* strontium lanthanum copper arsenide SrLaCu2As2 (No. 164), (11-20) slab, 8.3 Å slab: r²SCAN mean distance to the closest neighbouring atom 2.578 Å, geometric slab thickness excluding atomic radii 6.389 Å, shortest interatomic distance 2.304 Å
* indium gallium aluminum phosphide InGaAl2P4 (No. 121), (100) slab, 8.4 Å slab: r2SCAN+rVV10 EA 4.36 eV
* rubidium mercury oxide Rb4Hg2O (No. 12): MACE-MPA-0 (machine-learned potential) formation enthalpy -0.56 eV atom⁻¹
* chalcopyrite cadmium silicon arsenide (No. 122), Pd on the Cd site, 1/10 substitution: MS0 (remark: doubtful: it includes the strain energy of another functional's geometry) substitution energy 0.56 eV
* K2ScRuO6 (Fm-3m), La substituting for Sc, 1 in 4: rev-vdW-DF2 N(E) within ~0.4 eV of EF 0.420 states/eV per atom
* Ru2CoAgAl4 (R-3m), neutral Ru-on-Ag antisite, 32-atom cell: r2SCAN-L N(E) within ~0.4 eV of EF 0.287 states/eV per atom
* intermetallic Co2Pt2NiRh2 (No. 6): SevenNet-l3i5 (machine-learned potential) transverse elastic wave velocity in the polycrystal 2.327 km s⁻¹, elastic-constant Debye temperature TD 328.6 K
* SrAu2Sn2 (P21/m): r2SCAN+SOC (remark: doubtful) N(E) within ~0.2 eV of EF 0.410 states/eV per atom
* platinum boride Pt2B (No. 58), (010) slab, 8.4 Å slab: r²SCAN (remark: doubtful) N(E) within ~0.2 eV of EF 0.271 states/eV per atom
* intermetallic TiMo3 (No. 65): LDA (remark: doubtful: it includes the strain energy of another functional's geometry) formation enthalpy -0.07 eV atom⁻¹
* MgB2F8 (No. 12), ultrathin sheet, 1L: r²SCAN calculated band gap Eg 9.43 eV
* intermetallic Pd3AuIn(100) surface (No. 63), 6.9 Å slab: HSE (remark: doubtful: it includes the strain energy of another functional's geometry) E_surf 1.15 J/m2
* Fe4Ir3Ni (C2/m), Co substituting for Ir (next to 8 Fe and 4 Ni), 1 in 12: GGA-PBEsol (remark: not the ground state) unit cell dimension a 5.197 Å, cell parameter along the b axis 5.194 Å, unit-cell parameter c 7.574 Å, average of the 12 shortest interatomic distances from the doping site 2.527 Å, relative change in volume per atom -0.968 %
* scandium bismuth oxide Sc4Bi2O (No. 139), (100) slab, 10.7 Å slab: GGA-PBEsol E_surf 1.05 J/m2
* BaSrGeSe4 (No. 11), As on the Se site (site 2 of 3), 1/16 substitution: vdW-DF-C09 calculated largest Eg near the Fermi energy 1.412 eV, calculated energy separation between the highest filled and lowest empty states 0.000 eV
* intermetallic Ru11Rh3 (No. 156): r2SCAN-L (remark: doubtful: it includes the strain energy of another functional's geometry) formation enthalpy 0.01 eV atom⁻¹
* Mg3Pt7 (C2/m): GGA-PBEsol elastic-constant Debye temperature TD 305.0 K
* Co2NiAl4 (R3m), (11-20) surface, 4.1 Å film: HSE N(E) within ~0.2 eV of EF 0.355 states/eV per atom, largest local spin magnetic moment μ_spin 1.829 μB
* lanthanum cobalt germanide La2CoGe2 (No. 12), neutral Co-on-Ge antisite (9-fold site), 30-atom supercell: BEEF-vdW N(E) within ~0.4 eV of EF 0.929 states/eV per atom, spin polarization near the Fermi level -4.65 %, M_tot per cell 0.927 μB, largest local spin magnetic moment μ_spin 0.923 μB
* intermetallic RuNi4 (No. 87): GGA-PBEsol min. optical phonon freq. at Γ (imag. as negative) 189.7 cm⁻¹
* TaNbWMo (Cmm2), Zr substituting for Ta, 1 in 9: SCAN+rVV10 (remark: doubtful) N(E) within ~0.4 eV of EF 0.706 states/eV per atom
* intermetallic ZrIn2Al(100) surface (No. 139), 8.2 Å slab: r²SCAN mean distance to the closest neighbouring atom 2.937 Å, geometric slab thickness excluding atomic radii 6.585 Å, shortest interatomic distance 2.841 Å
* indium gallium aluminum selenide In2GaAlSe6 (No. 15), (001) slab, 5.3 Å slab: HISS (remark: doubtful: it includes the strain energy of another functional's geometry) E_surf 0.11 J/m2
* Zr2Sn2S3Se5 (No. 156), neutral Se-site vacancy (site 5 of 5), 36-atom supercell: rVV10 (remark: doubtful: the moment doesn't fit the electron count, so bands are partly filled on this k-mesh) M_tot per cell 0.922 μB, largest local spin magnetic moment μ_spin 0.157 μB
* thallium mercury chloride TlHgCl3 (No. 62), (010) slab, 6.4 Å slab: GGA-PBEsol EA 3.76 eV
* RbKN6 (I422): HSE elastic-constant Debye temperature TD 265.1 K
* lanthanum lutetium scandium oxide La2LuScO6 (No. 187), (11-20) slab, 7.5 Å slab: GGA-PBEsol ionization energy 4.57 eV
* rhodium palladium silicide Rh2PdSi2 (No. 127), (100) slab, 13.8 Å slab: r²SCAN mean distance to the closest neighbouring atom 2.436 Å, geometric slab thickness excluding atomic radii 12.44 Å, shortest interatomic distance 2.386 Å
* MnZn2N3 (Cmc21), (110) surface, 9.4 Å film: GGA-PBEsol (remark: not the ground state) calculated band gap Eg 0.00 eV
* Ge3Sn2SiN8 (No. 6), Al on the Sn site (site 1 of 2), 1/4 substitution: r²SCAN M_tot per cell 1 μB, largest local spin magnetic moment μ_spin 0.178 μB
* TiVO4 (C2221), (110) surface, 4.6 Å film: r2SCAN+D3(BJ) EA 5.34 eV
* Zr4SnS8 (R-3m), Bi substituting for Zr (site 1 of 2), 1 in 8: SG4 (remark: doubtful: it includes the strain energy of another functional's geometry) substitution energy 3.80 eV